[ωB97M-V/SMD//B3LYP-D4 with no outer waters] [Pd(NO3)(OH)(H2O)2] in water, square planar, singlet, ligand bound by 1 O; ligand, in any protonation state: nitrate: intrinsic atomic orbital (IAO) charge of the Pd atom = 1.00 e, IAO charge on the NO3 ligand = -0.72 e, average IAO charge per water ligand = 0.15 e, OH ligand charge (IAO) = -0.58 e, IAO charge on the most positive H = 0.448 e
[DD-RSH-CAM] MgO (magnesium oxide), Cr_i center (remark: a lower state may be missing; the guest may have taken a host atom's site; this method missed its lab check on levels): zero-phonon line for electron capture in charge state +3 = 4.57 eV, lattice relaxation energy for electron capture by the +3 charge state = 2.01 eV, average phonon energy for electron capture in charge state +3 = 77 meV, lower bound on the electron–phonon coupling strength (Huang–Rhys S) for electron capture at defect charge +3 = 26.1, classical NMP barrier (e⁻ capture, initial charge state +3) = 0.82 eV, peak photon energy emitted if electron capture by the +3 charge state is radiative = 2.56 eV
[r2SCAN-D4//ωB97X-D3(BJ)] oxygen atom transfer between RuO4 and CO to give RuO3 and CO2 in the gas phase (remark: the same calculation in ωB97M-V missed its lab check on activation energies; spin-contaminated; a far lower saddle may exist): enthalpy of activation at 298 K (singlet pathway, from separated reactants) = 72.9 kJ/mol
[r2SCAN with HSE06 band edges + a hydrogenic model with r2SCAN's band mass] zinc-blende GeSi, Sb_Si center, in the growth that favours it most, with chemical potentials relative to the elements of 0 eV for Sb and 0 eV for Si (remark: not checked against measurements): formation energy E_f of the defect with charge 0 for a Fermi level at the top of the valence band = 1.24 eV
[transition-state theory on ωB97M-V//r2SCAN+rVV10] amorphous SiO2 with 4.1 OH per 100 Å² of surface, (benzene)(1,3-cyclohexadiene)ruthenium adsorbed on a full inhibitor layer of (dimethylamino)trimethylsilane (bound by SiMe3(NMe2) + H* → SiC3H9* + C2H7N; 2.8 per nm²), 1.45 nm² cell, gas at 10 Pa (remark: not checked against measurements; one patch of a glass that a learned potential made; the slab has a lower form; with estimated vibrations): base-10 logarithm of the equilibrium fractional coverage of the intact adsorbate at 250 °C, without reactions = -7.4
[HISS + transition-state theory with a kT/h prefactor] threefold-coordinated Ga with a dangling bond, bonded to two As and one O, near the interface of Al2O3 on the cation-terminated In0.5Ga0.5As(001) surface, 0.5 Å into the In0.5Ga0.5As from interface 1, the upper cation-terminated (001) face of In0.5Ga0.5As against Al2O3, total charge 0, reaction: Ga-H → bare Ga + H in a nearby bond (remark: one path at one site in one model; the bonds that change differ from those named; not checked against measurements): log10(k_f/s⁻¹) with zero-point energy correction at 125 °C = -11.3, log10(k_f/s⁻¹) with zero-point energy correction at 400 °C = -1.2
[ωB97M-V/SMD//B3LYP-D4] TS1 (aqueous Si–O cleavage by HF2⁻, Si(OH)3-OSi(OH)3 cluster model of SiO2), 2 further explicit waters, etchant at 1 mol/L, associative path; at this point: Si-F forms: WBI of the Si–O bond to the leaving group = 0.69, IAO charge on the central Si atom = 1.92 e, net atomic charge of the leaving O from IAO population analysis = -1.03 e, Wiberg bond order (WBO) of the forming silicon–fluorine bond = 0.23
[r2SCAN ΔSCF] amorphous InGaZnO_x (In/Ga/Zn molar ratio 1/4/1), Ga atom (neighbours O at 1.82, 1.86 and 1.94 Å; H at 1.56 Å; nearest metal Ga at 3.02 Å; 1.56 Å from the defect) at an O vacancy holding one H (charge +1; as H on metal; the missing O was bonded to 3 Ga; nearest metals Ga at 1.8 Å, Ga at 2.3 Å, Ga at 2.8 Å, Ga at 3.0 Å and Ga at 3.1 Å) (remark: not checked against measurements; a learned potential made the glass; without the cell's charged background, about 0.2 eV higher per unit of positive charge): E_B(Ga 2p) − ⟨E_B(Ga 2p, defect-free film)⟩ = 0.10 eV
[DD-PBE0 on HSE06 geometries] AlN (aluminum nitride), N_i center, charge +2, spin 1/2, about C1 symmetry, nucleus: N with 4 Al at 1.82 to 1.91 Å, 3.64 Å from the atom with the most spin: isotropic part of the nitrogen-14 hyperfine tensor = 5.05 MHz, dipolar hyperfine coupling T of ¹⁴N (A∥ = A_iso + 2T) = 1.53 MHz, ¹⁴N nuclear quadrupole coupling constant = -0.45 MHz, spin density integrated over the atom's Voronoi cell = 0.026 electrons
[ωB97M-V//ωB97X-D3(BJ)] EI fragmentation WCl + e⁻ → Cl⁺ + W + 2e⁻ in the gas phase (remark: not checked against measurements; a ground state's spin is unsure): thermochemical threshold at 0 K = 17.27 eV
[r2SCAN-D4//ωB97X-D3(BJ)] gas-phase dissociative electron attachment e⁻ + MoCl3(PMe3)2 → MoCl2(PMe3)2⁻ + Cl (remark: not checked against measurements; a ground state's spin is unsure): thermochemical threshold at 0 K = 3.02 eV
[r²SCAN] NbSi2 (niobium disilicide) (P6222), freestanding 0.44-nm-thick (0001)-oriented thin film, 2 atomic layers, 300 K, current along [11-20] (remark: not checked against measurements): width-normalised Sharvin conductance G_Sh/W = 3.66 G₀/nm, Sharvin conductance per unit cross section G_Sh/A = 0.646 ×10¹⁵ S/m², ratio of ballistic conductance per cross-sectional area to that of the bulk = 1.81, conductivity ratio σ/σ_bulk assuming equal, constant relaxation times = 2.28
[ωB97M-V//ωB97X-D3(BJ)] gas-phase dissociation SnH(OMe)3⁻ → Sn(OMe)3 + H⁻ (remark: not checked against measurements): energy change on dissociation at 0 K = 2.93 eV
[r2SCAN+rVV10] layered hexagonal (held flat) Ga0.75Sc0.25N with In on 2.08% of the cation sites, stress-free, one quasi-random Ga35Sc12InN48 cell: mean Bader charge on Ga atoms = 1.68 e, mean Bader charge on Sc atoms = 1.90 e, mean Bader charge on In atoms = 1.62 e, mean Bader charge on N atoms = -1.73 e
[CCSD(T)//ωB97X-D3(BJ)] the gas-phase dissociative ionization e⁻ + AlMe3(OH2) → AlMe2(OH2)⁺ + CH3 + 2 e⁻ (remark: not checked against measurements): thermochemical threshold at 0 K = 8.64 eV
[rev-vdW-DF2] reaction Al(CH3CH(CH2)CH3)2(CH3CH(CH3)O)* → Al(CH3CH(CH2)CH3)2* + CH3CH(CH3)O* on Al-terminated γ-TiAl(110) (remark: this method puts whole depositions too far uphill): reaction energy at infinite separation of the adsorbed species = 0.18 eV
[r2SCAN+rVV10] bare TiN(100), WF6 adsorbed on a full inhibitor layer of acetylacetone (enol) (bound by Hacac → C5H7O2* + ½ H2; 3.4 per nm²), 1.78 nm² cell (remark: not checked against measurements; its electronic state is in doubt; the adsorbed precursor is ionized, so this holds only at about one per cell): molecular E_ads, negative for exothermic adsorption = -1.30 eV
[PBEsol + Boltzmann transport with a constant mean free path] PdP3 (Im-3), r2SCAN structure (remark: the same calculation in r2SCAN missed its lab check): 1/(e·abs(mean R_H)) at 295 K = 1.65 ×10²² cm⁻³, Hall mobility μ_H at 295 K per nanometer of mean free path = 1.60 cm²/Vs
[r2SCAN+rVV10] short-circuited Pt(111)/wurtzite Al0.67Sc0.33N(0001)/Pt(111) capacitor, 8 cation planes thick, ordered alloy with zigzag chains of the rarer cation, fcc Pt strained to fit the film, abrupt single-domain model, with 1/3 N removed for each outermost cation at its top interface, at the bottom electrode (remark: this method missed its lab check; includes any change in the interface's bonding): switching-induced shift of the electron injection barrier (P away from minus toward the electrode) = -0.58 eV, electron barrier change ΔΦ_n upon switching, scaled to the thick-film limit (polarization away from the electrode minus toward it) = -0.60 eV, effective charge-screening length l_eff = -0.025 Å
[optB88-vdW//rev-vdW-DF2] SiCl2F* → SiCl2* + F* on Ni/Si-terminated NiSi(111) (remark: the same calculation in rev-vdW-DF2 missed its lab check): barrier height from the adsorbed reactant to the transition state = 0.72 eV
[HSEsol] ZnO (zinc oxide), Cu_Zn–F_O pair, in its lowest form at each charge (remark: not checked against measurements): lowest principal value of the elastic dipole tensor for q = +1, E_F = E_VBM (positive = expansive) = 2.2 eV, intermediate principal component of the defect elastic dipole in charge state +1, Fermi energy at the valence-band maximum, positive for a defect that expands the host = 6.1 eV, largest principal value of the elastic dipole tensor in charge state +1 with the Fermi level at the VBM (positive for lattice expansion) = 7.5 eV
[ωB97M-V//r2SCAN+rVV10 with a CCSD(T) cluster correction] Si(110) at 1 ML H coverage (one H on every top-layer Si), reaction Si-H* + SiCl4 → Si-Cl* + SiHCl3, 1.25 nm² cell (remark: r2SCAN+rVV10 missed its lab check on barriers): E_TS relative to the separated reactants = 1.83 eV
[r²SCAN] amorphous InGaZnO_x (In/Ga/Zn molar ratio 2/1/2), Zn atom (bonded to 4 O at 1.94 to 2.08 Å) (the lower in coupling of 2 such), defect-free, quenched sample 1 (remark: such values missed their lab check; a learned potential made the glass): ⁶⁷Zn C_Q = 17.1 MHz, EFG asymmetry parameter η = 0.37
[HSE06 on r2SCAN geometries] InGaZnO4 with an amorphous structure, In atom (bonded to 5 O; 3.87 Å from the defect) at an O vacancy holding one H (charge +1; as H on metal; the missing O was bonded to 1 In, 2 Ga and 1 Zn; nearest metals Ga at 1.8 Å, Zn at 2.1 Å, In at 2.3 Å, Ga at 2.3 Å and Ga at 3.4 Å) (remark: such values missed their lab check, which had only other elements; a learned potential made the glass): quadrupole coupling constant C_Q of ¹¹⁵In = -284 MHz
[PBE0-D3(BJ)//ωB97X-D3(BJ)] gas-phase FeBr homolysis to Fe and Br (remark: not checked against measurements; includes a large, rough spin-orbit shift; a ground state's spin is unsure): 0 K bond dissociation energy = 3.11 eV
[HSE06] V_O–F complex near the a-HfO2/a-InGa3Zn2O8 interface, 6.3 Å into the amorphous InGa3Zn2O8 from interface 1 (remark: one site in one model; a nearby site is lower; a lower state of another sort isn't counted; a lower structure may be missing; includes a wider rearrangement of the stack; not checked against measurements): fluorine binding energy with respect to interstitial F 5.4 Å into amorphous InGa3Zn2O8 (positive = bound), Fermi level at the valence-band maximum of amorphous InGa3Zn2O8 = -0.12 eV, binding energy (positive if bound) relative to interstitial F 5.4 Å into the amorphous InGa3Zn2O8, Fermi level at mid-gap of amorphous InGa3Zn2O8 = 2.74 eV
[transition-state theory on r2SCAN+rVV10] organosilica glass (SiCOH) with equimolar CH3 and Si (model composition Si22C22O33H66), reaction Si-CH3 + NH3 → Si-NH2 + CH4 of one molecule with one Si-CH3 bond, at one 1.84 Å bond picked for a low product, with the attacked Si bonded to 3 O and 1 C, and the leaving C to 3 H and 1 Si at angles of 110°, 112° and 112° to the bond (remark: not checked against measurements; the glass is a bond-switching model; no tunnelling or back reaction): log10 of the pre-exponential factor in s⁻¹ at 25 °C, including the zero-point contribution = 13.9, lg k at 400 °C (rate constant k in s⁻¹, reactant molecule already beside the bond) = -7.4, log10 of the number of reactions per bond per second at 400 °C when equilibrated with the gas at 1 bar = -12.2, log10 of the pre-exponential factor in s⁻¹ at 400 °C, including the zero-point contribution = 12.8, lg k at 900 °C (rate constant k in s⁻¹, reactant molecule already beside the bond) = 0.9, log10 of the number of reactions per bond per second at 900 °C when equilibrated with the gas at 1 bar = -4.5
[HSE06 on r2SCAN+rVV10 geometries] a free-standing (111) film of 3 cation layers cut from polar orthorhombic (Pca21) ZrO2, polar axis c, bare (remark: not checked against measurements; includes the effect of the field from its faces' net charge): slab energy in excess of the bulk crystal divided by the total area of both surfaces = 1.191 J m-2, energy difference E − E_m (m: bulk monoclinic P21/c phase) = 629.7 meV per cation
[r2SCAN-D4//ωB97X-D3(BJ)] gaseous MoCl4(NCMe)2, name: bis(acetonitrile)tetrachloromolybdenum (remark: not checked against measurements): vertical IE = 7.40 eV, AIE = 7.16 eV, electron affinity at the fixed neutral geometry = 2.03 eV, adiabatic electron affinity E_ea = 2.36 eV, VDE (anion) = 2.51 eV
[LAK + Landauer transport] CsCl-type NiAl(110)/6.9 Cl atoms per nm²/CsCl-type NiAl(110) junction, listed from the bottom up, close-packed rows parallel (remark: the same calculation in r2SCAN missed its lab check on sharp joins of pure metals; an idealized interface): area-normalized resistance = 28.7 fΩ m², electron reflection coefficient R (mean) = 96.7 %, ballistic Landauer conductance per unit area = 0.03373 ×10¹⁵ S/m²
[PBE0-D4//rev-vdW-DF2] solid Ga(iPr-amd)3, molecular crystal, space group R3, 1 formula unit per primitive cell, hypothetical packing copied from the In analogue, an ordered model of a disordered crystal (remark: the same calculation in rev-vdW-DF2 missed its lab check on differences between like compounds; melting and decomposition are ignored; this method overstates metal-organics' vapor pressures, on average over tenfold): log10(p_vap/Pa) at 25 °C = -0.8, log10(p_vap/Pa) at 125 °C = 4.1, log10(p_vap/Pa) at 175 °C = 5.7, log10(p_vap/Pa) at 225 °C = 7.0, T_sub(P_vap = 1 Torr) = 350 K
[r2SCAN+rVV10] wurtzite Al0.75Sc0.25N alloyed with Zn and Si at 2.08% and 2.08% of the cation sites, respectively, stress-free, one quasi-random Al34Sc12SiZnN48 cell: mean Bader charge on Al atoms = 2.50 e, mean Bader charge on Sc atoms = 1.88 e, mean Bader charge on Zn atoms = 1.08 e, mean Bader charge on Si atoms = 3.13 e, mean Bader charge on N atoms = -2.33 e